Computed values

4H-SiC:Bi (P63mc, [Bi] = 1.0×10²¹ cm⁻³, 2.08% of Si sites), periodic supercell, dopant charge state q = 0, k site next to 4 C, undoped r2SCAN cell parameters, site point group 3m, SOC not included by LAK on r2SCAN geometries (remark: not checked against measurements; another form is close in energy, and other methods may prefer it) → computed center of gravity of the majority-spin in-gap impurity band relative to the valence-band maximum 2.68 eV, computed in-gap impurity band minimum above the VBM (majority spin) 2.26 eV, computed E_top − E_VBM of the majority-spin in-gap impurity band 2.88 eV, occupied fraction of the impurity-derived majority-spin gap states 88 %, Bi character of the majority-spin in-gap impurity band 32 %, in-gap IB weight on the NN atoms of Bi (majority spin, ↑) 40 %
amorphous SiO₂ surface with an OH density of 4.1 nm⁻², reaction Ru(PhEt)(Et-chd) → Ru(PhEt)* + Et-chd (with further changes of bonds; Ru(PhEt)(Et-chd) = (1-ethyl-1,4-cyclohexadiene)(ethylbenzene)ruthenium), 10 Pa gas pressure, 1.45 nm² cell by transition-state theory on ωB97M-V//r2SCAN+rVV10 (remark: r2SCAN+rVV10 missed its lab check on sticking probabilities; a higher saddle may lie on the way; a lower path may exist; one patch of a glass that a learned potential made; other bonds change too; the products lie above the transition state; the slab has a lower form) → lg of the reactive collision probability at the surface at 250 °C -9.8
gaseous NiO(OH)⁺, quintet, cation of: hydroxooxonickel by PBE0-D3(BJ)//ωB97X-D3(BJ) (remark: the singlet is spin-contaminated, so the true gap may differ much; a ground state's spin is unsure) → singlet–quintet electronic energy gap, E(singlet) − E(quintet) 0.07 eV
wurtzite gallium nitride, Cu substituting for Ga, charge q = 0, electron spin 1, symmetry ≈ Cs by PBEsol on HSE06 geometries → total copper spin population 0.70 electrons, total gallium spin population 0.06 electrons, total nitrogen spin population 1.25 electrons
Ru (ruthenium) (space group P6₃/mmc, No. 194), (0001) I2 intrinsic stacking fault, short repeat cell by PBEsol on r2SCAN geometries (remark: the same calculation in r2SCAN missed its lab check on alloys) → planar fault energy 651 mJ/m²
polar orthorhombic (Pca21) HfO2 with Gd on 12.5% of the cation sites and compensating vacancies on 3.12% of the O sites, (001) film at -2% biaxial strain, one quasi-random Hf28Gd4O62 cell, single domain, axis 1 the long one and 3 along the polarization as counted from fluorite by PBEsol (remark: not checked against measurements; functionals disagree widely) → e33 -0.43 C/m²
transition state in the aqueous cleavage of the Si-Si bond of Si(SiH3)(OH)2-SiH3 (a cluster model of silicon) by acid hydrolysis with H3O⁺, 3 further explicit waters, etchant at 1 mol/L, direct path with no adduct; at this point: Si-O forms, Si-Si breaks and 3 H transfers by B3LYP-D4/C-PCM → distance between the central Si and the leaving Si 3.294 Å, absolute value of the imaginary frequency 99 cm⁻¹, d(Si–O) of the forming bond 1.692 Å, angle between the forming bond and the leaving-group bond 174 deg
CHC adsorbed on Mo(110), slab area 1.12 × 10⁻¹⁴ cm² per cell by optB88-vdW//rev-vdW-DF2 (remark: a forced packing, past saturation) → mean energy of formation per adsorbate from CH₄(g) and H₂(g) at 8.0 per nm² 2.02 eV